DFT results

Formula, Symmetry, System, experimental value, Functional, Result
CuLaS2, P21/c, -, "density = 5.3 g/cm³ (monoclinic, single crystal, X-ray density)", DFT-r2SCAN, rigidity modulus 38.9 GPa; modulus of elasticity in tension 98.8 GPa; Poisson coefficient 0.27; crystal density 5.33 g/cm^3; bulk modulus (K) 70.8 GPa; AU 0.32
PuCsCl5, C2/c, -, -, DFT-HSE06, computed minimum vertical gap between the valence and conduction bands 2.52 eV
Y2HfPt9, P4/mmm, -, -, DFT-r2SCAN, mean net atomic charge of Y from Bader analysis 1.80 e; mean net atomic charge of Hf from Bader analysis 2.01 e; mean net atomic charge of Pt from Bader analysis -0.62 e
AlPtPdBa, R3m, -, -, DFT-r2SCAN, Pd quadrupolar coupling constant CQ (absolute value) 111 MHz; highest pure quadrupole resonance frequency of palladium 33.4 MHz; zz component of the Al electric-field-gradient tensor in its principal axis system 3.48 ×10²¹ V/m²; EFG asymmetry parameter η at the Al site 0.00; Al quadrupolar coupling constant CQ (absolute value) 12.3 MHz; highest pure quadrupole resonance frequency of aluminum 3.70 MHz
gordonite (MgAl2(PO4)2(OH)2·8H2O), -, -, -, DFT-r2SCAN, average volume of magnesium atoms by Bader partitioning 4.6 Å^3; average volume of aluminum atoms by Bader partitioning 3.2 Å^3; average volume of hydrogen atoms by Bader partitioning 1.8 Å^3; average volume of phosphorus atoms by Bader partitioning 2.8 Å^3; average volume of oxygen atoms by Bader partitioning 15.6 Å^3
Ba4AuBi2, R-3m, -, -, r2SCAN+rVV10, average volume per atom 41 Å³ per atom
C9H16N2O6, Cc, -, -, r2SCAN+rVV10, formation enthalpy -0.5 eV per atom
Sn2GeTe3, P-3m1, recoil-free γ-ray resonance absorption by tin-119, -, r2SCAN+rVV10, isomer shift (IS) at the Sn site relative to CaSnO3 or SnO2 3.44 mm/s; Sn quadrupole splitting 0.05 mm/s; zz component of the Sn electric-field-gradient tensor in its principal axis system -0.63 ×10²¹ V/m²; EFG asymmetry parameter η at the Sn site 0.00
Pt2InSe3, P-3m1, -, -, DFT-r2SCAN, Re εr at 633 nm wavelength 4.7; imaginary permittivity ε″ at 633 nm 15
RhNi3Sc2Si4, P-4m2, -, -, DFT-r2SCAN, zz component of the Sc electric-field-gradient tensor in its principal axis system 1.59 ×10²¹ V/m²; EFG asymmetry parameter η at the Sc site 0.08; Sc quadrupolar coupling constant CQ (absolute value) 8.44 MHz; highest pure quadrupole resonance frequency of scandium 1.81 MHz; zz component of the Rh electric-field-gradient tensor in its principal axis system -1.83 ×10²¹ V/m²; EFG asymmetry parameter η at the Rh site 0.00
SnNi2Zr2, Cmmm, -, -, DFT-r2SCAN, Fermi-level DOS including spin-orbit effects 0.54 per eV per atom
C24H38N4NiO4P2S4, P-1, -, -, r2SCAN+rVV10, site-projected magnetic moment of Ni 1.48 μ_B
TiAlO3, P1, -, -, r2SCAN+U, Néel temperature TN 25 K; mean-field ordering temperature 131 K; paramagnetic Curie–Weiss temperature 123 K; magnon band width 145 meV; maximum magnon propagation speed 3.9 km/s; velocity of the slowest spin waves 0.53 km/s
MnCuGeS4, Imma, -, -, DFT-r2SCAN, rigidity modulus 35.0 GPa; modulus of elasticity in tension 91.7 GPa; Poisson coefficient 0.31; crystal density 4.28 g/cm^3; bulk modulus (K) 80.9 GPa; AU 1.8
EuHfAs2O8, C2, -, -, r2SCAN shifted to the HSE06 gap, computed absorption onset energy minus bandgap 0.11 eV; direct absorption onset at α = 10 μm⁻¹ 2.37 eV; optical absorption coefficient for vertical transitions at a wavelength of 589 nm 0.00 per μm; ideal solar conversion efficiency of a 0.5 micron thick PV cell without phonon-assisted absorption 17.1 %
m = 4 monophosphate tungsten bronze W2O8P, -, -, -, r2SCAN+U, hyperbolic bandwidth 1.14 eV; ⟨ε2^inter⟩ (800–2500 nm) 1.2